First-principles data

Calculations on the etch step *Ti + *OH + HBr(g) → *Ti-Br + H2O(g) (HBr turning OH into H2O; once the site has reacted with 1 HBr) on pristine (101) facet of anatase TiO₂ (lateral cell size: 1.16 nm²) with RPBE//r²SCAN+rVV10 (remark: not checked against measurements; includes a rearrangement after desorption) yield an E_des of the gaseous product of 0.19 eV.
With r²SCAN, we obtain for cubic CuI (F-43m) (pure shear stress on the (111) plane in the [-1-12] direction) a G (small strain) of 11.5 GPa.